Within PET-OMAD-S (machine-learned potential), Y3PBi2 [P-3m1] is found to have a C44 of 55.95 GPa, a polycrystalline Poisson's ratio ν (Hill average) of 0.268, a polycrystalline longitudinal elastic wave velocity v_l of 4.012 km s⁻¹, a transverse sound velocity v_t of the polycrystalline aggregate of 2.261 km s⁻¹ and an elastic-constant Debye temperature T_D of 248.9 K. Within PBEsol, LiTaCoAl [No. 216] is found to have a C44 of 128.7 GPa, a polycrystalline Poisson's ratio ν (Hill average) of 0.226, a polycrystalline longitudinal elastic wave velocity v_l of 5.900 km s⁻¹, a transverse sound velocity v_t of the polycrystalline aggregate of 3.509 km s⁻¹ and an elastic-constant Debye temperature T_D of 495.4 K. Sc2MnGe2 [No. 127] was studied in PET-OMat-S (machine-learned potential) (remark: not the ground state), where its C44 equals 82.00 GPa, its polycrystalline Poisson's ratio ν (Hill average) equals 0.192, its polycrystalline longitudinal elastic wave velocity v_l equals 5.571 km s⁻¹, its transverse sound velocity v_t of the polycrystalline aggregate equals 3.441 km s⁻¹ and its elastic-constant Debye temperature T_D equals 434.4 K. RbScTl2Cl6 [No. 146] was studied in MACE-MPA-0 (machine-learned potential), where its C44 equals 5.70 GPa and its polycrystalline Poisson's ratio ν (Hill average) equals 0.356. Within PET-OMat-S (machine-learned potential), Mg2Co3Ga [No. 194] is found to have a C44 of 46.00 GPa, a polycrystalline Poisson's ratio ν (Hill average) of 0.316, a polycrystalline longitudinal elastic wave velocity v_l of 5.415 km s⁻¹, a transverse sound velocity v_t of the polycrystalline aggregate of 2.807 km s⁻¹ and an elastic-constant Debye temperature T_D of 388.4 K. Within PET-OMat-S (machine-learned potential), HfZrNb2Sn2 [Fmm2] is found to have a C44 of 32.98 GPa, a polycrystalline Poisson's ratio ν (Hill average) of 0.361, a polycrystalline longitudinal elastic wave velocity v_l of 4.389 km s⁻¹, a transverse sound velocity v_t of the polycrystalline aggregate of 2.046 km s⁻¹ and an elastic-constant Debye temperature T_D of 247.5 K. GaScO3 [No. 161] was studied in r2SCAN, where its C44 equals 79.95 GPa, its polycrystalline Poisson's ratio ν (Hill average) equals 0.312, its polycrystalline longitudinal elastic wave velocity v_l equals 7.782 km s⁻¹, its transverse sound velocity v_t of the polycrystalline aggregate equals 4.068 km s⁻¹ and its elastic-constant Debye temperature T_D equals 615.1 K. Cu4In5Sn3 [No. 121] was studied in MACE-MPA-0 (machine-learned potential), where its C44 equals 15.37 GPa, its highest Γ-point phonon frequency of the simulation cell equals 138.9 cm⁻¹, its polycrystalline Poisson's ratio ν (Hill average) equals 0.359, its polycrystalline longitudinal elastic wave velocity v_l equals 3.303 km s⁻¹, its transverse sound velocity v_t of the polycrystalline aggregate equals 1.550 km s⁻¹ and its elastic-constant Debye temperature T_D equals 184.3 K.